At the r²SCAN level, ScTiCoRu in P4mm shows an average net Bader charge per Sc atom of 1.47 e, an average net Bader charge per Ti atom of 1.38 e, an average net Bader charge per Co atom of -1.27 e and an average net Bader charge per Ru atom of -1.58 e.

At the r²SCAN level, PuSi in Pnma shows an average net Bader charge per Pu atom of 1.04 e and an average net Bader charge per Si atom of -1.04 e.

At the r2SCAN+rVV10 level, Ba$_{2}$InO in Cmcm shows an average net Bader charge per Ba atom of 1.23 e, an average net Bader charge per In atom of -0.99 e and an average net Bader charge per O atom of -1.47 e.

According to r²SCAN, LiCe2O2S2 in C2/m has an average net Bader charge per Li atom of 0.90 e, an average net Bader charge per Ce atom of 2.11 e, an average net Bader charge per O atom of -1.29 e and an average net Bader charge per S atom of -1.27 e.

At the r²SCAN level, Sr$_{3}$WN$_{3}$ in Cmcm shows an average net Bader charge per Sr atom of 1.37 e, an average net Bader charge per W atom of 1.08 e and an average net Bader charge per N atom of -1.73 e.

At the r²SCAN level, WPt3Zn2 in P4/mmm shows an average net Bader charge per W atom of 0.99 e, an average net Bader charge per Pt atom of -0.73 e and an average net Bader charge per Zn atom of 0.61 e.

At the r²SCAN level, Rh$_{3}$SnB in R$\bar{3}$m shows an average net Bader charge per Rh atom of -0.31 e, an average net Bader charge per Sn atom of 0.75 e and an average net Bader charge per B atom of 0.19 e.

According to r²SCAN, Mg$_{2}$Co$_{3}$CrS$_{8}$ in R$\bar{3}$m has an average net Bader charge per Mg atom of 1.66 e, an average net Bader charge per Co atom of 0.86 e, an average net Bader charge per Cr atom of 1.41 e and an average net Bader charge per S atom of -0.91 e.